Calculated properties

According to DFT (r2SCAN), Al5In3N4P4 (Cm) (remark: doubtful: it includes the strain energy of another functional's geometry) has a formation energy referenced to the Pmc21 phases of In2NP and Al2NP of 82.81 meV atom⁻¹. According to DFT (r2SCAN), Al7InN4P4 (Cm) (remark: doubtful: it includes the strain energy of another functional's geometry) has a formation energy referenced to the Pmc21 phases of In2NP and Al2NP of 39.06 meV atom⁻¹.